| Compound | Symmetry | System | Theory | Remark | Substitutional energy [eV] |
|---|---|---|---|---|---|
| TiSi | Cmmm | Nb substituting for Ti, 1 in 16 | r²SCAN | doubtful: it includes the strain energy of another functional's geometry | 0.46 |
| GeSi$_{3}$ | P3m1 | $\mathrm{P_{Si}}$ (site 5 of 9), 1 of 27 replaced | GGA-PBE | - | 0.46 |
| MgCdZn2O4 | Amm2 | Ga substituting for Cd, 1 in 4 | GGA-PBEsol | - | -1.84 |
| PdZnP4 | Pc | Au substituting for Pd, 1 in 4 | revPBE | doubtful: it includes the strain energy of another functional's geometry | 1.43 |
| Ge$_{9}$Si$_{5}$ | Cm | $\mathrm{P_{Si}}$ (site 2 of 5), 1 of 15 replaced | GGA-PBEsol | doubtful | 0.49 |
| Mg$_{2}$GeSiO$_{6}$ | R3 | $\mathrm{Cu_{Mg}}$ (site 2 of 2), 1 of 8 replaced | PET-OMat-S (machine-learned potential) | - | 5.06 |
| HfSiC$_{2}$ | R3m | $\mathrm{As_{C}}$ (next to 1 Hf and 3 Si), 1 of 14 replaced | SevenNet-l3i5 (machine-learned potential) | - | -1.51 |
| Ba$_{2}$CsPI$_{2}$ | P-6m2 | $\mathrm{S_{I}}$, 1 of 8 replaced | SevenNet-l3i5 (machine-learned potential) | - | 0.74 |
| InGa3Te2S2 | P3m1 | As substituting for Te (site 2 of 2), 1 in 8 | MACE-MPA-0 (machine-learned potential) | doubtful: it includes the strain energy of another functional's geometry | 0.88 |
| AlIn$_{2}$ScO$_{6}$ | R3 | $\mathrm{Pb_{Sc}}$, 1 of 4 replaced | SevenNet-l3i5 (machine-learned potential) | - | 7.22 |
| Al$_{5}$W | P6$_{3}$22 | $\mathrm{Ga_{Al}}$ (site 2 of 3), 1 of 30 replaced | GGA-PBE | - | 0.29 |
| Cd$_{5}$STe$_{4}$ | Cm | $\mathrm{Al_{Cd}}$ (site 4 of 5), 1 of 15 replaced | GGA-PBE | doubtful | 0.65 |
| Ti$_{2}$ZrHfN$_{4}$ | P-1 | $\mathrm{Mo_{Ti}}$, 1 of 8 replaced | r²SCAN | - | 2.95 |
| 2H-zinc sulphide | - | $\mathrm{Cl_{S}}$, 1 of 18 replaced | r²SCAN | - | 2.16 |
| SiGe$_{5}$N$_{8}$ | Pm | $\mathrm{C_{N}}$ (site 1 of 8), 1 of 16 replaced | GGA-PBEsol | - | 3.07 |
| GaInCu$_{2}$S$_{4}$ | I-4 | $\mathrm{Mn_{Cu}}$ (site 1 of 2), 1 of 8 replaced | PET-OMat-S+D3(BJ) (machine-learned potential) | - | 0.05 |
| SnGaPt$_{6}$ | P4/mmm | $\mathrm{As_{Sn}}$, 1 of 4 replaced | PET-MAD-S 1.6 (machine-learned potential) | - | 1.33 |
| mitrofanovite Pt$_{3}$Te$_{4}$ | - | $\mathrm{Cl_{Te}}$ (site 2 of 2), 1 of 16 replaced | MACE-MPA-0 (machine-learned potential) | doubtful: it includes the strain energy of another functional's geometry | 0.33 |
| ZrTa4C5 | C2/m | Mo substituting for Ta (site 2 of 2), 1 in 12 | r²SCAN | - | 1.56 |
| Al2SeS | - | Br substituting for Se in a sheet, 1 in 9 | GGA-PBE | - | 1.11 |
| β-beryllia | - | $\mathrm{B_{Be}}$, 1 of 16 replaced | GGA-PBEsol | - | 5.90 |
| Cr$_{2}$Nb$_{2}$CN | P4mm | $\mathrm{W_{Nb}}$ (next to 4 C and 1 N), 1 of 8 replaced | DFT-LDA | doubtful: it includes the strain energy of another functional's geometry | 0.89 |
| wurtzite CdS | P63mc | Au substituting for Cd, 1 in 18 | MACE-MPA-0 (machine-learned potential) | - | 1.87 |
| MoWSTe$_{3}$ | P3m1 | $\mathrm{Sc_{Mo}}$, 1 of 4 replaced | MACE-MPA-0 (machine-learned potential) | doubtful: it includes the strain energy of another functional's geometry | -0.64 |
| Al$_{2}$Ta$_{3}$Ti$_{3}$C$_{4}$ | P3m1 | $\mathrm{Ge_{Al}}$ (next to 6 Al and 6 Ta), 1 of 8 replaced | SCAN | doubtful: it includes the strain energy of another functional's geometry | 0.36 |
| AgCu$_{3}$I$_{4}$ | P-43m | $\mathrm{Zn_{Ag}}$, 1 of 4 replaced | GGA-PBEsol | - | 1.04 |
| Ga$_{5}$BP$_{6}$ | P3m1 | $\mathrm{Si_{P}}$ (site 3 of 6), 1 of 18 replaced | GGA-PBEsol | - | 1.59 |
| willemite-II silicon nitride | - | $\mathrm{S_{N}}$, 1 of 16 replaced | revPBE+D3(BJ) | doubtful: it includes the strain energy of another functional's geometry | 4.88 |
| TiZrHfN$_{3}$ | P3m1 | $\mathrm{F_{N}}$ (next to 3 Hf and 3 Zr), 1 of 12 replaced | DFT-LDA | doubtful: it includes the strain energy of another functional's geometry | 1.13 |
| SnGeSe$_{4}$ | P-3m1 | $\mathrm{Ga_{Sn}}$, 1 of 4 replaced | vdW-DF | doubtful: it includes the strain energy of another functional's geometry | 0.40 |
| Co$_{3}$Ru$_{2}$Si$_{5}$ | P4/mmm | $\mathrm{Ni_{Co}}$ (14-fold site), 1 of 12 replaced | r2SCAN+rVV10 | doubtful: it includes the strain energy of another functional's geometry | 0.07 |
| α-sodium metaaluminate | - | $\mathrm{Ga_{Al}}$, 1 of 16 replaced | GGA-PBE | doubtful: it includes the strain energy of another functional's geometry | 3.01 |